{"formula": "Si at the Σ9 symmetric tilt GB in fcc Ir with boundary plane (114) and tilt axis [1-10]", "case": "Ir-site substitution, solute areal density 3.19 nm⁻²", "xc": "r2SCAN", "remark": "a lower structure may exist", "d_min(Si-Ir) [Å]": 2.43, "smallest distance between two Si atoms [Å]": 2.72, "Bader charge qB of the Si impurity [e]": 1.54, "normal expansion relative to the clean grain boundary [Å]": -0.11}